crystal	case	method	remark	result
C_i near the SiO₂/4H-SiC(112̄0) interface	0.9 Å into the amorphous SiO2 from interface 1, bonded to 1 C + 1 O at charge +2, bonded to 1 O at charge -2	TASK	one site in one model; a metastable level in HSE06; includes a wider rearrangement of the stack; the same calculation in HSE06 missed its lab check	thermodynamic transition level ε(+2/+1) relative to the 4H-SiC valence band maximum 0.62 eV
an O vacancy near the interface of Al2O3 on 4H-SiC(0001)	5.4 Å into the amorphous Al2O3 from interface 1, the Si face, (0001), of 4H-SiC against Al2O3, at a site bonded to 3 Al	r²SCAN	one site in one model; one charge is only metastable; the same calculation in HSE06 missed its lab check	thermodynamic transition level ε(+1/0) relative to the 4H-SiC valence band maximum -0.53 eV